First-principles data

## Cu2GePBi (P4mm)
PBE results
density: 7.040 g/cm³
mean distance to the nearest neighbour: 2.557 Å
lattice constant a: 3.602 Å
lattice constant c: 7.995 Å
mean distance from the Bi site to its 5 nearest neighbours: 2.967 Å

## Pb4 S1 Se1 Te2 (No. 47)
PBE results
density: 7.686 g/cm³
mean distance to the nearest neighbour: 3.162 Å